Computed values

Calculations on antimony telluride (Pnma) (uniaxial [001] strain of +1.2%) with optB88-vdW (remark: doubtful) yield a hole effective mass (harmonic mean over directions) of 1.647 m_0. Experimentally, unstrained Sb2Te3 (trigonal, R-3m) has a hole mass of 0.34 m_e (density-of-states).

With optB88-vdW, we obtain for LaAgTa2O7 (I-4m2) (uniaxial [110] strain of -2%) a hole effective mass (harmonic mean over directions) of 3.383 m_0.

With DFT-PBE, we obtain for GaAl2BN4 (P3m1) a hole effective mass (harmonic mean over directions) of 0.658 m_0.

Calculations on Na3AgS2 (Ibam) (+1% biaxial strain in the (001) plane, other dimensions held) with DFT-PBEsol yield a hole effective mass (harmonic mean over directions) of 1.259 m_0, a strain energy of 0.721 meV per atom and a mean in-plane stress (negative in compression) of 0.725 GPa.

Calculations on ordered Ge1.5Si1.5N4 (P-6) (biaxially strained by +1.5% in the (0001) plane) with DFT-PBEsol (remark: doubtful) yield a hole effective mass (harmonic mean over directions) of 2.476 m_0 and a strain energy of 7.146 meV per atom.

Calculations on Mg2CdZnS4 (Pm) with DFT-PBE yield a hole effective mass (harmonic mean over directions) of 0.567 m_0, a VRH shear modulus G of 20.95 GPa and a Young's modulus (Voigt–Reuss–Hill average) of 56.03 GPa.

Calculations on BaLi2S2 (P-3m1) with PBE+D3(BJ) yield a hole effective mass (harmonic mean over directions) of 0.631 m_0.

Calculations on MgAl2SnO6 (R32) (at p = 12 GPa) with DFT-PBEsol yield a hole effective mass (harmonic mean over directions) of 0.682 m_0.

Calculations on a nanosheet of ZrSSe with DFT-PBE yield a hole effective mass (harmonic mean over directions) of 0.209 m_0.

With DFT-PBE, we obtain for ordered Sn0.25Si0.75C (P-43m) (ε_biax = +1% in the (111) plane, all other strains zero) a hole effective mass (harmonic mean over directions) of 0.624 m_0, a strain energy of 3.427 meV per atom and a mean in-plane stress (negative in compression) of 4.749 GPa.

With LAK, we obtain for Al4HfTiO10 (Amm2) (-1.2% biaxial strain in the (001) plane) a hole effective mass (harmonic mean over directions) of 1.033 m_0.

Calculations on lithium arsenate (Pmn21) (uniaxial [001] strain of +1.2%) with DFT (LDA) yield a hole effective mass (harmonic mean over directions) of 2.857 m_0.

Calculations on HSe (P41212) with rSCAN yield a hole effective mass (harmonic mean over directions) of 1.666 m_0.

With DFT-PBE, we obtain for a nanosheet of ordered MoSe0.5S1.5 (uniaxially strained by -2.4% along a shortest lattice vector) a hole effective mass (harmonic mean over directions) of 0.626 m_0, a strain energy of 7.128 meV per atom and an in-plane uniaxial stress (+ tensile, − compressive) of -3.152 N/m.

With DFT (LDA), we obtain for Hg2ZnTe3 (C2) (uniaxially strained by +1% along [100], zero transverse strain) (remark: doubtful) a hole effective mass (harmonic mean over directions) of 0.496 m_0.

With mBJ, we obtain for Sc3In3AlN7 (Cm) (+2% biaxial strain in the (001) plane) a hole effective mass (harmonic mean over directions) of 1.028 m_0.